Simulation summary

Calculations on the fluorine–tin complex (F_{O}–Sn_{Si}) in α-quartz silicon(IV) oxide in P3_221, No. 154 (charge 0, spin 1/2, about C1 symmetry, nucleus: F with 1 Si at 1.58 Å, part of the defect, 2.9 Å from the atom with the most spin) with r2SCAN on HSE06 geometries (remark: in a test radical the isotropic part was over 25% off the all-electron value) yield a Fermi contact hyperfine constant for ¹⁹F of 5.63 MHz and an anisotropic hf coupling A_aniso of ¹⁹F (A∥ = A_iso + 2A_aniso) of 1.16 MHz.
Calculations on a Ga atom (bonded to 3 N at 1.93 to 1.94 Å; 2.0 Å from the defect's centre; 5.9 Å into the GaN from the interface at the Ga face (0001) of GaN) at an N vacancy (charge +1; 5.9 Å into the GaN from the interface at the N face (000-1) of GaN) in a stack of SiO2 on the polar faces of GaN with PBEsol ΔSCF on HSE06 geometries (remark: atoms' shifts narrowly missed their lab check; one small model of the interface) yield a Ga 2p binding energy shift referenced to the average in the interior of defect-free GaN of 0.56 eV, a gallium 2p chemical shift excluding final-state screening, referred to the average photoemission line inside the GaN without the defect of 0.96 eV and a final-state shift ΔE_fin(Ga 2p) relative to the defect-free GaN interior mean of -0.40 eV.
With HSE06, we obtain for interstitial oxygen (O_{i}) in orthorhombic germanium(II) selenide (remark: a lower state may be missing; this method missed its lab check) an ε(0/2-) − E_v of 1.05 eV and an E_c − ε(0/2-) of 0.31 eV.
With r2SCAN, we obtain for an O atom (neighbours Ga at 1.88 Å (which has 4 O), Ga at 2.03 Å (5 O), In at 2.12 Å (5 O); 2.09 Å from the defect) at an O vacancy (charge +2; the missing O was bonded to 1 In, 1 Ga and 2 Zn; nearest metals Ga at 1.9 Å, In at 2.1 Å, Zn at 2.5 Å, Zn at 2.5 Å and In at 3.7 Å) in melt-quenched amorphous InGaZnO4 (quench rate 3 K/ps) (remark: not checked against measurements; a learned potential made the glass; without the cell's charged background, about 0.2 eV higher per unit of positive charge; with the core hole its sign may differ) an initial-state O 1s core-level shift (CLS) from the mean O binding energy in the defect-free film of 0.42 eV and an initial-state O 1s core-level binding energy shift relative to the same atom in the defect-free structure of 1.07 eV.
Calculations on Ru(CH2CHCCH2) adsorbed on Ru(10-15) with rev-vdW-DF2 (remark: this method missed its lab check) yield a ΔE_f (vs. Ru(s), CH4(g), H2(g)) of 2.95 eV.
Calculations on the gas-phase reaction In(vinyl)Cl2 → InHCl2 + C2H2 with ωB97M-V//PBE0-D3(BJ) (remark: not checked against measurements) yield an enthalpy of reaction at 298 K of 161.7 kJ mol⁻¹, a ΔG_rxn at 298 K and 1 bar of 121 kJ mol⁻¹, a ΔG_rxn at 500 K and 1 bar of 91 kJ mol⁻¹ and a ΔG_rxn at 700 K and 1 bar of 60 kJ mol⁻¹.
With HSE06 ΔSCF on r2SCAN+rVV10 geometries, we obtain for a surface O atom (bonded to 4 Hf; 3.2 Å below the surface's top heavy atom; one of 2 alike) of a-HfO2 functionalized with OH at 6.7 groups/nm² (remark: its lab check passed, but had no case like this; one small patch, and a learned potential made the glass) an O 1s CEBE (vs. vacuum, calibrated to one measured line) of 534.43 eV and an O 1s BE shift from the substrate signal of 0.08 eV.
With RPBE + transition-state theory with a kT/h prefactor, we obtain for a regular Si-O bond near the interface of nitrided SiO2 on Si(001) (0.9 Å into the amorphous SiO2 from interface 1, total charge 0, reaction: among the atoms of Si-O + H2, a step that breaks H-H and forms Si-H and O-H) (remark: one path at one site in one model; a more direct path may be much lower; a higher saddle may be missing; not checked against measurements) a log10 of the ZPE-corrected forward rate constant in s⁻¹ at 125 °C of -26.8, a log10 of the ZPE-corrected forward rate constant in s⁻¹ at 400 °C of -10.3, a log10(k_rev/s⁻¹) with zero-point energy correction at 125 °C of 6.5 and a log10(k_rev/s⁻¹) with zero-point energy correction at 400 °C of 9.4.
With scalar-relativistic r2SCAN, we obtain for an isolated pair of neutral Ne and Sn atoms (lowest electronic state found, the interaction energy over the bare nuclei's repulsion) (remark: not checked against measurements) a screening function Φ(R = 0.5 Å) of 0.0686, a screening function Φ(R = 0.6 Å) of 0.0465, a screening function Φ(R = 0.7 Å) of 0.0328, a screening function Φ(R = 0.8 Å) of 0.0239, a screening function Φ(R = 0.9 Å) of 0.0176 and a screening function Φ(R = 1 Å) of 0.0123.
Calculations on the reaction Ti(CH3C(CH2)CH3)(CH3)Cl2* → Ti(CH3)Cl2* + CH3C(CH2)CH3* on Al-terminated γ-TiAl(110) with harmonic transition-state theory on r2SCAN+rVV10//rev-vdW-DF2 (remark: the same calculation in rev-vdW-DF2 missed its lab check on barriers; the energy of spin polarization is rev-vdW-DF2's; no saddle, as the path falls straight to the products; the slab's lower magnetic state isn't used) yield a log10 of the reverse rate constant in s⁻¹ at 300 °C, per site at unit coverages of 10.6.
With CCSD(T)//ωB97X-D3(BJ), we obtain for the gas-phase dissociative ionization e⁻ + AcOH → CH2C(O)OH⁺ (rearranged) + H + 2 e⁻ (parent molecule: acetic acid) a thermochemical reaction threshold ΔE(0 K) of 12.33 eV.
Calculations on the C + Ne system (two neutral atoms in free space) (zero of energy at infinitely separated atoms, lowest electronic state obtained) with scalar-relativistic CCSD(T) (remark: not checked against measurements) yield an interatomic potential at 0.7 Å of 54.27 eV, an interatomic potential at 0.8 Å of 31.31 eV, an interatomic potential at 0.9 Å of 18.77 eV, an interatomic potential at 1 Å of 11.76 eV, an interatomic potential at 1.1 Å of 7.734 eV and an interatomic potential at 1.2 Å of 5.303 eV.